Relaxed structures from a DFT study of an adlayer of OH on Al-terminated NiAl(100)

They can include metastable forms and reference structures, such as a clean host or a free molecule. Learned potentials proposed many of the starting structures, and made any amorphous part.

A slab (Al48H12Ni36O12), relaxed in rev-vdW-DF2 with the first 48 atoms held:
108
Lattice="10.3862 0 0 -3.9947 9.5872 0 0 0 25" pbc="T T F"
Al 1.997 0.4 6
Al 5.992 1.198 6
Al -0.399 1.997 6
Al 3.595 2.796 6
Al 7.59 3.595 6
Al 1.198 4.394 6
Al 5.193 5.193 6
Al -1.198 5.992 6
Al 2.796 6.791 6
Al 6.791 7.59 6
Al 0.399 8.389 6
Al 4.394 9.188 6
Ni 0 0 7.44
Ni 3.995 0.799 7.44
Ni 7.989 1.598 7.44
Ni 1.598 2.397 7.44
Ni 5.593 3.196 7.44
Ni -0.799 3.995 7.44
Ni 3.196 4.794 7.44
Ni 7.19 5.593 7.44
Ni 0.799 6.392 7.44
Ni 4.794 7.19 7.44
Ni -1.598 7.989 7.44
Ni 2.397 8.788 7.44
Al 1.997 0.4 8.881
Al 5.992 1.198 8.881
Al -0.399 1.997 8.881
Al 3.595 2.796 8.881
Al 7.59 3.595 8.881
Al 1.198 4.394 8.881
Al 5.193 5.193 8.881
Al -1.198 5.992 8.881
Al 2.796 6.791 8.881
Al 6.791 7.59 8.881
Al 0.399 8.389 8.881
Al 4.394 9.188 8.881
Ni 0 0 10.321
Ni 3.995 0.799 10.321
Ni 7.989 1.598 10.321
Ni 1.598 2.397 10.321
Ni 5.593 3.196 10.321
Ni -0.799 3.995 10.321
Ni 3.196 4.794 10.321
Ni 7.19 5.593 10.321
Ni 0.799 6.392 10.321
Ni 4.794 7.19 10.321
Ni -1.598 7.989 10.321
Ni 2.397 8.788 10.321
Al 1.991 0.396 11.749
Al 5.996 1.195 11.708
Al -0.399 2.001 11.75
Al 3.594 2.803 11.707
Al 7.592 3.598 11.749
Al 1.198 4.384 11.713
Al 5.195 5.197 11.75
Al -1.202 5.992 11.72
Al 2.801 6.796 11.747
Al 6.795 7.588 11.721
Al 0.398 8.386 11.748
Al 4.385 9.184 11.714
Ni 3.998 0.824 13.121
Ni 7.987 1.594 13.144
Ni 5.594 3.191 13.142
Ni 3.192 4.803 13.132
Ni 0.804 6.363 13.127
Ni 6.362 9.583 13.127
Ni 1.604 2.384 13.182
Ni -0.802 3.998 13.179
Ni 7.185 5.596 13.175
Ni 4.802 7.2 13.188
Ni -1.587 7.996 13.18
Ni 2.374 8.782 13.179
Al 5.978 1.194 14.524
Al 3.588 2.821 14.524
Al 1.191 4.386 14.542
Al 4.369 9.192 14.545
Al -1.213 5.995 14.552
Al 6.795 7.605 14.558
Al 2.064 0.379 14.73
Al -0.334 1.963 14.742
Al 7.652 3.563 14.74
Al 5.248 5.182 14.74
Al 2.841 6.769 14.741
Al 0.431 8.331 14.729
O 6.442 4.346 15.95
O -0.677 9.237 15.943
O 0.834 1.093 15.954
O 8.816 2.696 15.964
O 4.016 5.918 15.959
O 1.598 7.493 15.957
O 5.886 1.259 16.315
O 3.672 2.968 16.301
O 1.275 4.554 16.311
O -1.14 6.114 16.311
O 6.829 7.863 16.314
O 4.383 9.426 16.316
H 0.47 0.351 16.494
H 8.453 1.988 16.542
H 3.596 5.244 16.538
H 1.167 6.83 16.542
H 3.791 0.228 16.577
H 6.073 3.766 16.645
H 6.525 0.642 16.732
H 4.356 2.385 16.694
H 1.79 3.847 16.748
H -0.64 5.394 16.743
H -2.855 7.345 16.762
H 4.912 8.754 16.791

A slab (Al48H12Ni36O12), relaxed in rev-vdW-DF2 with the first 48 atoms held:
108
Lattice="10.3862 0 0 -3.9947 9.5872 0 0 0 25" pbc="T T F"
Al 1.997 0.4 6
Al 5.992 1.198 6
Al -0.399 1.997 6
Al 3.595 2.796 6
Al 7.59 3.595 6
Al 1.198 4.394 6
Al 5.193 5.193 6
Al -1.198 5.992 6
Al 2.796 6.791 6
Al 6.791 7.59 6
Al 0.399 8.389 6
Al 4.394 9.188 6
Ni 0 0 7.44
Ni 3.995 0.799 7.44
Ni 7.989 1.598 7.44
Ni 1.598 2.397 7.44
Ni 5.593 3.196 7.44
Ni -0.799 3.995 7.44
Ni 3.196 4.794 7.44
Ni 7.19 5.593 7.44
Ni 0.799 6.392 7.44
Ni 4.794 7.19 7.44
Ni -1.598 7.989 7.44
Ni 2.397 8.788 7.44
Al 1.997 0.4 8.881
Al 5.992 1.198 8.881
Al -0.399 1.997 8.881
Al 3.595 2.796 8.881
Al 7.59 3.595 8.881
Al 1.198 4.394 8.881
Al 5.193 5.193 8.881
Al -1.198 5.992 8.881
Al 2.796 6.791 8.881
Al 6.791 7.59 8.881
Al 0.399 8.389 8.881
Al 4.394 9.188 8.881
Ni 0 0 10.321
Ni 3.995 0.799 10.321
Ni 7.989 1.598 10.321
Ni 1.598 2.397 10.321
Ni 5.593 3.196 10.321
Ni -0.799 3.995 10.321
Ni 3.196 4.794 10.321
Ni 7.19 5.593 10.321
Ni 0.799 6.392 10.321
Ni 4.794 7.19 10.321
Ni -1.598 7.989 10.321
Ni 2.397 8.788 10.321
Al 1.986 0.4 11.748
Al 5.99 1.192 11.703
Al 3.593 2.795 11.739
Al 7.594 3.603 11.704
Al 5.191 5.19 11.737
Al -1.191 5.985 11.71
Al 2.794 6.788 11.748
Al 6.788 7.603 11.745
Al 0.41 8.386 11.707
Al 4.399 9.188 11.747
Al -0.396 1.997 11.75
Al 1.196 4.396 11.751
Ni 3.99 0.781 13.141
Ni 7.973 1.623 13.13
Ni 5.607 3.181 13.13
Ni 7.201 5.61 13.13
Ni 4.788 7.173 13.147
Ni -1.57 7.977 13.117
Ni 10.37 0.013 13.208
Ni 1.607 2.407 13.158
Ni -0.8 3.987 13.193
Ni 3.193 4.788 13.161
Ni 0.796 6.401 13.183
Ni 2.414 8.797 13.175
Al 5.998 1.21 14.52
Al 7.587 3.631 14.525
Al -1.191 6.004 14.539
Al 0.417 8.408 14.538
Al 1.968 0.315 14.695
Al -0.452 2.002 14.724
Al 3.586 2.713 14.666
Al 1.15 4.401 14.72
Al 5.185 5.119 14.659
Al 2.753 6.804 14.712
Al 6.771 7.526 14.683
Al 4.363 9.187 14.703
O -2.767 8.653 15.935
O 9.084 0.826 15.961
O 2.756 1.518 15.966
O 0.425 3.145 15.972
O 4.33 3.927 15.959
O 2.025 5.554 15.966
O 5.932 6.316 15.957
O 3.631 7.95 15.961
O 6.032 1.341 16.318
O 7.424 3.775 16.308
O -1.333 6.199 16.314
O 0.298 8.637 16.315
H 3.371 0.995 16.53
H 1.085 2.675 16.527
H 2.706 5.093 16.504
H 6.582 5.836 16.52
H 4.313 7.507 16.512
H -2.126 8.135 16.475
H 8.416 1.189 16.58
H 4.964 3.474 16.556
H 5.683 0.522 16.734
H 7.042 2.966 16.71
H -1.539 5.363 16.777
H 0.108 7.805 16.792

A slab (Al48H12Ni36O12), relaxed in rev-vdW-DF2 with the first 48 atoms held:
108
Lattice="10.3862 0 0 -3.9947 9.5872 0 0 0 25" pbc="T T F"
Al 1.997 0.4 6
Al 5.992 1.198 6
Al -0.399 1.997 6
Al 3.595 2.796 6
Al 7.59 3.595 6
Al 1.198 4.394 6
Al 5.193 5.193 6
Al -1.198 5.992 6
Al 2.796 6.791 6
Al 6.791 7.59 6
Al 0.399 8.389 6
Al 4.394 9.188 6
Ni 0 0 7.44
Ni 3.995 0.799 7.44
Ni 7.989 1.598 7.44
Ni 1.598 2.397 7.44
Ni 5.593 3.196 7.44
Ni -0.799 3.995 7.44
Ni 3.196 4.794 7.44
Ni 7.19 5.593 7.44
Ni 0.799 6.392 7.44
Ni 4.794 7.19 7.44
Ni -1.598 7.989 7.44
Ni 2.397 8.788 7.44
Al 1.997 0.4 8.881
Al 5.992 1.198 8.881
Al -0.399 1.997 8.881
Al 3.595 2.796 8.881
Al 7.59 3.595 8.881
Al 1.198 4.394 8.881
Al 5.193 5.193 8.881
Al -1.198 5.992 8.881
Al 2.796 6.791 8.881
Al 6.791 7.59 8.881
Al 0.399 8.389 8.881
Al 4.394 9.188 8.881
Ni 0 0 10.321
Ni 3.995 0.799 10.321
Ni 7.989 1.598 10.321
Ni 1.598 2.397 10.321
Ni 5.593 3.196 10.321
Ni -0.799 3.995 10.321
Ni 3.196 4.794 10.321
Ni 7.19 5.593 10.321
Ni 0.799 6.392 10.321
Ni 4.794 7.19 10.321
Ni -1.598 7.989 10.321
Ni 2.397 8.788 10.321
Al 2.003 0.395 11.708
Al 5.991 1.199 11.75
Al -0.403 2.001 11.739
Al 3.601 2.792 11.708
Al 7.589 3.596 11.75
Al 1.195 4.397 11.739
Al 5.199 5.189 11.708
Al -1.2 5.992 11.75
Al 2.793 6.794 11.739
Al 6.796 7.585 11.708
Al 0.398 8.389 11.75
Al 4.391 9.191 11.739
Ni 1.612 2.389 13.127
Ni 3.21 4.786 13.126
Ni 4.808 7.183 13.127
Ni -3.98 9.579 13.126
Ni 3.984 0.797 13.182
Ni 7.989 1.601 13.158
Ni 5.582 3.194 13.182
Ni -0.8 3.998 13.157
Ni 7.18 5.591 13.182
Ni 0.798 6.395 13.158
Ni -1.609 7.988 13.182
Ni 2.396 8.791 13.157
Al 1.981 0.389 14.541
Al 3.579 2.785 14.541
Al 5.177 5.182 14.541
Al 6.775 7.579 14.541
Al 5.953 1.227 14.712
Al -0.334 2.033 14.662
Al 7.551 3.623 14.712
Al 1.264 4.43 14.662
Al -1.237 6.02 14.712
Al 2.862 6.826 14.662
Al 0.361 8.417 14.712
Al 4.46 9.224 14.662
O 9.232 0.872 15.951
O 6.829 2.373 15.964
O 0.443 3.27 15.952
O -1.957 4.768 15.964
O 2.042 5.666 15.951
O -0.361 7.167 15.964
O 3.639 8.064 15.952
O 1.239 9.562 15.964
O 1.732 0.465 16.313
O 3.33 2.862 16.314
O 4.928 5.258 16.313
O 6.526 7.655 16.314
H 9.935 0.471 16.513
H 7.515 1.927 16.509
H 1.145 2.87 16.515
H -1.268 4.321 16.503
H 2.744 5.264 16.513
H 0.324 6.721 16.509
H 4.341 7.663 16.515
H 1.927 9.114 16.503
H 2.422 0.998 16.759
H 4.02 3.394 16.76
H 5.618 5.792 16.759
H -3.17 8.187 16.76

A slab (Al48H13Ni36O13), relaxed in rev-vdW-DF2 with the first 48 atoms held:
110
Lattice="10.3862 0 0 -3.9947 9.5872 0 0 0 25" pbc="T T F"
Al 1.997 0.4 6
Al 5.992 1.198 6
Al -0.399 1.997 6
Al 3.595 2.796 6
Al 7.59 3.595 6
Al 1.198 4.394 6
Al 5.193 5.193 6
Al -1.198 5.992 6
Al 2.796 6.791 6
Al 6.791 7.59 6
Al 0.399 8.389 6
Al 4.394 9.188 6
Ni 0 0 7.44
Ni 3.995 0.799 7.44
Ni 7.989 1.598 7.44
Ni 1.598 2.397 7.44
Ni 5.593 3.196 7.44
Ni -0.799 3.995 7.44
Ni 3.196 4.794 7.44
Ni 7.19 5.593 7.44
Ni 0.799 6.392 7.44
Ni 4.794 7.19 7.44
Ni -1.598 7.989 7.44
Ni 2.397 8.788 7.44
Al 1.997 0.4 8.881
Al 5.992 1.198 8.881
Al -0.399 1.997 8.881
Al 3.595 2.796 8.881
Al 7.59 3.595 8.881
Al 1.198 4.394 8.881
Al 5.193 5.193 8.881
Al -1.198 5.992 8.881
Al 2.796 6.791 8.881
Al 6.791 7.59 8.881
Al 0.399 8.389 8.881
Al 4.394 9.188 8.881
Ni 0 0 10.321
Ni 3.995 0.799 10.321
Ni 7.989 1.598 10.321
Ni 1.598 2.397 10.321
Ni 5.593 3.196 10.321
Ni -0.799 3.995 10.321
Ni 3.196 4.794 10.321
Ni 7.19 5.593 10.321
Ni 0.799 6.392 10.321
Ni 4.794 7.19 10.321
Ni -1.598 7.989 10.321
Ni 2.397 8.788 10.321
Al 1.998 0.382 11.742
Al 5.984 1.217 11.711
Al -0.395 1.993 11.726
Al 3.635 2.776 11.733
Al 1.22 4.395 11.693
Al 5.171 5.195 11.731
Al 2.795 6.785 11.736
Al 6.779 7.607 11.703
Al 4.386 9.206 11.709
Al 7.617 3.632 11.793
Al -1.209 5.983 11.757
Al 0.386 8.364 11.77
Ni 7.998 1.642 13.143
Ni 1.62 2.391 13.111
Ni -0.685 3.984 13.122
Ni 7.086 5.681 13.128
Ni 0.825 6.365 13.149
Ni 2.406 8.794 13.123
Ni 10.377 0.017 13.171
Ni 3.956 0.697 13.219
Ni 5.687 3.278 13.214
Ni 3.204 4.759 13.171
Ni 4.764 7.21 13.151
Ni -1.634 7.947 13.184
Al 5.95 1.195 14.424
Al 3.592 2.756 14.511
Al 1.215 4.379 14.538
Al 6.756 7.621 14.547
Al 4.401 9.212 14.507
Al -1.324 5.81 14.628
Al 1.974 0.401 14.703
Al -0.431 2.011 14.678
Al 2.73 6.853 14.671
Al 5.093 5.231 14.753
Al 0.234 8.246 15.021
Al 7.234 3.334 15.58
O 0.809 1.239 15.932
O 3.835 6.051 15.933
O 8.119 4.93 15.966
O -0.494 6.786 15.956
O 1.804 7.877 16.001
O 8.887 2.569 16.136
O -0.863 9.375 16.094
O 6.392 1.684 16.157
O 5.753 4.266 16.231
O 3.516 2.764 16.325
O 1.011 4.362 16.323
O 6.843 7.408 16.325
O 4.263 9.209 16.338
H 7.585 5.618 16.438
H 2.412 8.512 16.438
H 7.061 1.036 16.498
H 1.258 1.906 16.495
H 4.982 3.704 16.536
H 0.124 6.211 16.465
H -0.978 3.247 16.622
H 3.727 1.891 16.708
H 4.155 6.561 16.7
H -1.33 8.811 16.748
H 8.904 0.21 16.771
H 1.85 4.181 16.79
H 6.158 7.879 16.829

A slab (Al48H13Ni36O13), relaxed in rev-vdW-DF2 with the first 48 atoms held:
110
Lattice="10.3862 0 0 -3.9947 9.5872 0 0 0 25" pbc="T T F"
Al 1.997 0.4 6
Al 5.992 1.198 6
Al -0.399 1.997 6
Al 3.595 2.796 6
Al 7.59 3.595 6
Al 1.198 4.394 6
Al 5.193 5.193 6
Al -1.198 5.992 6
Al 2.796 6.791 6
Al 6.791 7.59 6
Al 0.399 8.389 6
Al 4.394 9.188 6
Ni 0 0 7.44
Ni 3.995 0.799 7.44
Ni 7.989 1.598 7.44
Ni 1.598 2.397 7.44
Ni 5.593 3.196 7.44
Ni -0.799 3.995 7.44
Ni 3.196 4.794 7.44
Ni 7.19 5.593 7.44
Ni 0.799 6.392 7.44
Ni 4.794 7.19 7.44
Ni -1.598 7.989 7.44
Ni 2.397 8.788 7.44
Al 1.997 0.4 8.881
Al 5.992 1.198 8.881
Al -0.399 1.997 8.881
Al 3.595 2.796 8.881
Al 7.59 3.595 8.881
Al 1.198 4.394 8.881
Al 5.193 5.193 8.881
Al -1.198 5.992 8.881
Al 2.796 6.791 8.881
Al 6.791 7.59 8.881
Al 0.399 8.389 8.881
Al 4.394 9.188 8.881
Ni 0 0 10.321
Ni 3.995 0.799 10.321
Ni 7.989 1.598 10.321
Ni 1.598 2.397 10.321
Ni 5.593 3.196 10.321
Ni -0.799 3.995 10.321
Ni 3.196 4.794 10.321
Ni 7.19 5.593 10.321
Ni 0.799 6.392 10.321
Ni 4.794 7.19 10.321
Ni -1.598 7.989 10.321
Ni 2.397 8.788 10.321
Al 6.022 1.19 11.739
Al 3.619 2.818 11.694
Al 7.604 3.57 11.719
Al 1.206 4.413 11.733
Al 5.2 5.183 11.711
Al -1.197 5.991 11.707
Al 6.785 7.58 11.694
Al 0.391 8.396 11.742
Al 1.968 0.41 11.754
Al -0.372 1.979 11.812
Al 2.786 6.806 11.791
Al 4.352 9.182 11.757
Ni 3.991 0.848 13.107
Ni 1.704 2.466 13.122
Ni -0.777 4.004 13.127
Ni 3.23 4.805 13.117
Ni 4.829 7.161 13.11
Ni -1.628 8.001 13.123
Ni 6.31 9.483 13.146
Ni 8.059 1.581 13.226
Ni 5.605 3.172 13.206
Ni 7.205 5.576 13.159
Ni 0.777 6.402 13.165
Ni 2.332 8.774 13.248
Al 3.616 2.818 14.546
Al 7.581 3.603 14.489
Al 5.221 5.196 14.528
Al -1.209 5.996 14.512
Al 6.826 7.566 14.517
Al 1.816 0.564 14.64
Al 5.954 1.194 14.566
Al 1.14 4.333 14.668
Al 0.161 8.556 14.68
Al 4.318 9.035 14.771
Al 2.352 6.945 15.077
Al -0.813 2.055 15.64
O 2.125 5.336 15.922
O -0.966 9.47 15.887
O 0.617 0.898 16.031
O 3.748 7.696 15.973
O 0.431 3.364 16.099
O 1.014 7.751 16.115
O 8.526 0.651 16.204
O 8.229 3.317 16.187
O 3.514 3.022 16.33
O 5.233 5.482 16.311
O -1.177 6 16.316
H 4.356 6.995 16.335
O 6.933 7.729 16.318
H 0.356 0.027 16.426
O 5.917 1.147 16.372
H 2.806 4.79 16.378
H 7.604 0.891 16.529
H 8.62 4.16 16.542
H 0.41 7.085 16.539
H 1.176 2.998 16.621
H -1.921 6.558 16.638
H -1.358 8.992 16.643
H 5.557 0.318 16.742
H 4.114 2.403 16.793
H 4.965 4.711 16.845
H 6.394 7.043 16.767

A slab (Al48H13Ni36O13), relaxed in rev-vdW-DF2 with the first 48 atoms held:
110
Lattice="10.3862 0 0 -3.9947 9.5872 0 0 0 25" pbc="T T F"
Al 1.997 0.4 6
Al 5.992 1.198 6
Al -0.399 1.997 6
Al 3.595 2.796 6
Al 7.59 3.595 6
Al 1.198 4.394 6
Al 5.193 5.193 6
Al -1.198 5.992 6
Al 2.796 6.791 6
Al 6.791 7.59 6
Al 0.399 8.389 6
Al 4.394 9.188 6
Ni 0 0 7.44
Ni 3.995 0.799 7.44
Ni 7.989 1.598 7.44
Ni 1.598 2.397 7.44
Ni 5.593 3.196 7.44
Ni -0.799 3.995 7.44
Ni 3.196 4.794 7.44
Ni 7.19 5.593 7.44
Ni 0.799 6.392 7.44
Ni 4.794 7.19 7.44
Ni -1.598 7.989 7.44
Ni 2.397 8.788 7.44
Al 1.997 0.4 8.881
Al 5.992 1.198 8.881
Al -0.399 1.997 8.881
Al 3.595 2.796 8.881
Al 7.59 3.595 8.881
Al 1.198 4.394 8.881
Al 5.193 5.193 8.881
Al -1.198 5.992 8.881
Al 2.796 6.791 8.881
Al 6.791 7.59 8.881
Al 0.399 8.389 8.881
Al 4.394 9.188 8.881
Ni 0 0 10.321
Ni 3.995 0.799 10.321
Ni 7.989 1.598 10.321
Ni 1.598 2.397 10.321
Ni 5.593 3.196 10.321
Ni -0.799 3.995 10.321
Ni 3.196 4.794 10.321
Ni 7.19 5.593 10.321
Ni 0.799 6.392 10.321
Ni 4.794 7.19 10.321
Ni -1.598 7.989 10.321
Ni 2.397 8.788 10.321
Al 1.98 0.398 11.747
Al 6.032 1.188 11.722
Al 3.591 2.826 11.703
Al 7.587 3.585 11.716
Al 1.197 4.387 11.745
Al 5.185 5.182 11.712
Al -1.194 6.002 11.715
Al 6.811 7.592 11.703
Al 0.406 8.376 11.747
Al -0.374 1.995 11.778
Al 2.787 6.814 11.785
Al 4.357 9.197 11.762
Ni 4.027 0.846 13.059
Ni -0.828 4.026 13.117
Ni 3.176 4.846 13.146
Ni 7.187 5.577 13.15
Ni 4.859 7.187 13.078
Ni 8.069 1.646 13.198
Ni 1.649 2.394 13.165
Ni 5.595 3.161 13.164
Ni 0.804 6.345 13.19
Ni -1.571 8.014 13.172
Ni 6.315 9.549 13.152
Ni 2.34 8.781 13.251
Al 6.014 1.207 14.536
Al 3.605 2.819 14.51
Al 5.178 5.186 14.499
Al -1.222 6.017 14.538
Al 6.827 7.559 14.519
Al 1.996 0.42 14.639
Al 7.572 3.63 14.565
Al 1.056 4.231 14.707
Al 0.314 8.514 14.708
Al 4.276 8.908 14.759
Al -0.505 1.677 15.088
Al 2.378 6.708 15.158
O 0.046 3.239 15.947
O -0.714 9.517 15.888
O 8.682 0.617 16.038
O 0.85 0.812 16.011
O 2.025 5.119 16.045
O 3.766 7.578 15.971
O 1.079 7.615 16.122
O 3.48 2.742 16.296
O 7.49 3.77 16.34
O 5.068 5.305 16.27
O -1.176 6.095 16.322
O 6.852 7.8 16.278
H 3.536 0.734 16.399
H 7.808 0.955 16.389
O 6.126 1.235 16.351
H 2.737 4.534 16.41
H 4.455 6.958 16.357
H -3.377 9.507 16.415
H 0.397 7.044 16.569
H 5.917 5.035 16.68
H -1.489 5.267 16.742
H -2.787 7.314 16.691
H 5.822 0.441 16.83
H 0.526 3.018 16.772
H 4.307 2.973 16.757
H 7.081 3.006 16.79

A slab (Al48H13Ni36O13), relaxed in rev-vdW-DF2 with the first 48 atoms held:
110
Lattice="10.3862 0 0 -3.9947 9.5872 0 0 0 25" pbc="T T F"
Al 1.997 0.4 6
Al 5.992 1.198 6
Al -0.399 1.997 6
Al 3.595 2.796 6
Al 7.59 3.595 6
Al 1.198 4.394 6
Al 5.193 5.193 6
Al -1.198 5.992 6
Al 2.796 6.791 6
Al 6.791 7.59 6
Al 0.399 8.389 6
Al 4.394 9.188 6
Ni 0 0 7.44
Ni 3.995 0.799 7.44
Ni 7.989 1.598 7.44
Ni 1.598 2.397 7.44
Ni 5.593 3.196 7.44
Ni -0.799 3.995 7.44
Ni 3.196 4.794 7.44
Ni 7.19 5.593 7.44
Ni 0.799 6.392 7.44
Ni 4.794 7.19 7.44
Ni -1.598 7.989 7.44
Ni 2.397 8.788 7.44
Al 1.997 0.4 8.881
Al 5.992 1.198 8.881
Al -0.399 1.997 8.881
Al 3.595 2.796 8.881
Al 7.59 3.595 8.881
Al 1.198 4.394 8.881
Al 5.193 5.193 8.881
Al -1.198 5.992 8.881
Al 2.796 6.791 8.881
Al 6.791 7.59 8.881
Al 0.399 8.389 8.881
Al 4.394 9.188 8.881
Ni 0 0 10.321
Ni 3.995 0.799 10.321
Ni 7.989 1.598 10.321
Ni 1.598 2.397 10.321
Ni 5.593 3.196 10.321
Ni -0.799 3.995 10.321
Ni 3.196 4.794 10.321
Ni 7.19 5.593 10.321
Ni 0.799 6.392 10.321
Ni 4.794 7.19 10.321
Ni -1.598 7.989 10.321
Ni 2.397 8.788 10.321
Al 1.996 0.396 11.748
Al -0.42 2.017 11.743
Al 3.615 2.768 11.721
Al 1.206 4.403 11.692
Al 5.207 5.181 11.73
Al 2.81 6.782 11.692
Al 6.817 7.579 11.718
Al 4.39 9.182 11.691
Al 5.963 1.208 11.755
Al 7.606 3.586 11.81
Al -1.221 6.013 11.75
Al 0.387 8.403 11.783
Ni 10.365 0.011 13.126
Ni 7.96 1.519 13.121
Ni 1.574 2.414 13.129
Ni -0.733 4.081 13.133
Ni 3.232 4.731 13.117
Ni 0.82 6.396 13.117
Ni 4.847 7.193 13.123
Ni 2.42 8.786 13.122
Ni 5.616 3.224 13.203
Ni 7.146 5.552 13.2
Ni -1.6 7.997 13.229
Ni 3.954 0.775 13.255
Al 2.802 6.8 14.405
Al 3.571 2.781 14.542
Al 1.235 4.408 14.492
Al 6.77 7.623 14.529
Al 4.405 9.174 14.519
Al -0.522 2.071 14.627
Al 1.833 0.498 14.694
Al 5.953 1.152 14.684
Al 5.017 5.327 14.703
Al -1.166 6.025 14.687
Al 0.127 8.542 15.112
Al 7.338 3.773 15.543
O 0.574 1.228 15.916
O 3.656 6.288 15.947
O 8.986 2.95 16.014
O -0.133 6.96 16.006
O 1.472 9.414 15.992
O 6.619 2.147 16.106
O -2.151 5.3 16.095
O -1.213 9.398 16.139
O 5.758 4.572 16.214
O 1.177 4.477 16.301
O 6.866 7.562 16.338
O 4.246 9.385 16.302
O 3.523 2.906 16.362
H -0.779 3.586 16.437
H 7.292 1.555 16.522
H 7.673 6.048 16.457
H 0.488 6.34 16.451
H 2.251 9.061 16.474
H 0.924 1.771 16.647
H 5.104 3.916 16.57
H 3.162 5.698 16.551
H 9.076 0.033 16.745
H 1.905 3.928 16.676
H -1.782 8.797 16.671
H 3.675 2.058 16.819
H 6.009 7.519 16.8

A slab (Al48H14Ni36O14), relaxed in rev-vdW-DF2 with the first 48 atoms held:
112
Lattice="10.3862 0 0 -3.9947 9.5872 0 0 0 25" pbc="T T F"
Al 1.997 0.4 6
Al 5.992 1.198 6
Al -0.399 1.997 6
Al 3.595 2.796 6
Al 7.59 3.595 6
Al 1.198 4.394 6
Al 5.193 5.193 6
Al -1.198 5.992 6
Al 2.796 6.791 6
Al 6.791 7.59 6
Al 0.399 8.389 6
Al 4.394 9.188 6
Ni 0 0 7.44
Ni 3.995 0.799 7.44
Ni 7.989 1.598 7.44
Ni 1.598 2.397 7.44
Ni 5.593 3.196 7.44
Ni -0.799 3.995 7.44
Ni 3.196 4.794 7.44
Ni 7.19 5.593 7.44
Ni 0.799 6.392 7.44
Ni 4.794 7.19 7.44
Ni -1.598 7.989 7.44
Ni 2.397 8.788 7.44
Al 1.997 0.4 8.881
Al 5.992 1.198 8.881
Al -0.399 1.997 8.881
Al 3.595 2.796 8.881
Al 7.59 3.595 8.881
Al 1.198 4.394 8.881
Al 5.193 5.193 8.881
Al -1.198 5.992 8.881
Al 2.796 6.791 8.881
Al 6.791 7.59 8.881
Al 0.399 8.389 8.881
Al 4.394 9.188 8.881
Ni 0 0 10.321
Ni 3.995 0.799 10.321
Ni 7.989 1.598 10.321
Ni 1.598 2.397 10.321
Ni 5.593 3.196 10.321
Ni -0.799 3.995 10.321
Ni 3.196 4.794 10.321
Ni 7.19 5.593 10.321
Ni 0.799 6.392 10.321
Ni 4.794 7.19 10.321
Ni -1.598 7.989 10.321
Ni 2.397 8.788 10.321
Al 1.998 0.386 11.731
Al 6.025 1.181 11.698
Al 3.595 2.796 11.687
Al 1.214 4.386 11.739
Al 5.207 5.199 11.733
Al -1.218 5.997 11.733
Al 6.765 7.604 11.731
Al 4.385 9.196 11.723
Al -0.391 2.014 11.759
Al 7.598 3.619 11.768
Al 2.777 6.772 11.764
Al 0.375 8.381 11.759
Ni 4.024 0.83 13.089
Ni 5.586 3.165 13.085
Ni -0.773 4.02 13.128
Ni 3.256 4.771 13.146
Ni 0.737 6.382 13.121
Ni 0.002 0.065 13.171
Ni 8.019 1.682 13.188
Ni 1.629 2.339 13.155
Ni 7.176 5.623 13.191
Ni 4.72 7.162 13.193
Ni -1.644 8.003 13.176
Ni 2.333 8.741 13.153
Al 4.398 9.187 14.441
Al 5.997 1.194 14.451
Al 3.591 2.814 14.498
Al 6.768 7.591 14.543
Al 1.235 4.395 14.579
Al 2.185 0.339 14.711
Al 5.331 5.085 14.706
Al -1.233 5.988 14.655
Al 7.783 3.494 15.025
Al 2.991 6.63 14.991
Al 0.538 8.209 14.963
Al -0.132 1.907 15.061
O 6.244 3.994 15.944
O 1.911 5.452 15.924
O -0.47 9.438 15.949
O 0.645 3.322 15.979
O -1.721 4.806 15.987
O -0.365 6.924 16.015
O 2.069 7.921 16.026
O 0.949 0.75 16.057
O 8.711 2.236 16.077
O 4.425 5.997 16.082
H 4.152 0.53 16.302
O 5.732 1.343 16.265
H 8.38 1.335 16.346
O 3.406 2.978 16.278
H 5.784 3.2 16.304
O 6.778 7.774 16.349
H 2.744 8.595 16.302
O 4.259 9.286 16.275
H 1.215 5.926 16.431
H 1.462 3.089 16.488
H -0.98 4.429 16.507
H -3.342 9.49 16.483
H 4.044 5.356 16.721
H -0.947 7.339 16.682
H 4.953 8.74 16.704
H 6.435 7.01 16.845
H 6.385 0.957 16.873
H 3.932 2.407 16.861
